rev-vdW-DF2 run on low-cristobalite SiO2(101) (single-silanol coverage: 4.9 nm⁻²), band of the symmetric La-O stretch of OH bonded to La (one mode per cell) at the reacting site before the step La-O-H* + Hf(NMe2)4 → La-O-Hf(NMe2)3* + HNMe2 (earlier: LaCp3 binds at O-H and loses Cp as CpH, then H2O replaces the grafted group's Cp with OH, releasing CpH (twice)), computational cell 1.6 nm² in area (remark: not checked against measurements; other bonds also changed, which the equation doesn't show; less sure, as it couples to atoms that were held) finished: integrated IR absorption intensity per cell, polarised along the surface normal = 110 km/mol
rev-vdW-DF2 run on bare (0001) facet of β-phase Si3N4, band of the N-C stretch of CH3 bonded to N (mixed with the N-C stretch of CH2 bonded to C and N; the higher in wavenumber of 2 such; one mode per cell) at the reacting site after the step Hf(NEtMe)4 → Hf(NEtMe)3* + NEtMe*, computational cell 1.5 nm² in area (remark: not checked against measurements; the product may have lower forms) finished: integrated IR absorption intensity per cell, polarised along the surface normal = 17 km/mol
r2SCAN+rVV10 run on H-passivated Si(100)-2×1 surface made up of H–Si–Si–H dimers, band of the antisymmetric C-H stretch of CH3 bonded to Al (4 modes per cell) at the reacting site after the step Si-H* + AlMe3 → Si-AlMe2* + CH4, computational cell 1.2 nm² in area (remark: not checked against measurements; the product may have lower forms) finished: integrated IR absorption intensity per cell, polarised along the surface normal = 12 km/mol
PBEsol run on amorphous InGaZnO4 with a surface OH density of 6.9 nm⁻², band of the antisymmetric deformation of CH3 bonded to Al (4 modes per cell) at the reacting site before the step O-H* + O-AlMe2* → (O)2AlMe* + CH4 (earlier: AlMe3 monomer binds at O-H and loses Me as CH4), computational cell 1.2 nm² in area (remark: not checked against measurements; one small patch, and a learned potential made the glass; rough, from few k-points) finished: IR intensity per cell summed over both in-plane directions = 9.2 km/mol
rev-vdW-DF2 run on pristine Ru(0001), band of the skeletal bend at Ru bonded to C and 9 Ru (mixed with the skeletal bend at CH bonded to two C, Pt and Ru; skeletal bend at C bonded to three C and Pt; one mode per cell) at the reacting site after the step Pt(MeCp)Me3 → C9H15Pt* + H* (Pt(MeCp)Me3 dissociates at a C-H bond of the ring's methyl), computational cell 1.0 nm² in area (remark: not checked against measurements; the product may have lower forms) finished: integrated IR absorption intensity per cell, polarised along the surface normal = 2.2 km/mol